First-principles data

Cu substituting for Si at the Σ5 (310)[001] symmetric tilt grain boundary in fluorite CoSi2, GB solute coverage = 1.12 atoms nm⁻² by PBEsol (remark: not checked against measurements; a lower structure may exist) → segregation energy at the most favourable site relative to the corresponding bulk CoSi<sub>2</sub> site, negative if bound -1.15 eV